Simulation summary

(110) γ''-iron mononitride surface, 16.2 Å thick film by PBEsol (remark: doubtful) -> E_vac − EF 5.09 eV
(11-20) hexagonal molybdenum phosphide surface [P-6m2, No. 187], 8.1 Å thick film by PW91 -> E_vac − EF 4.60 eV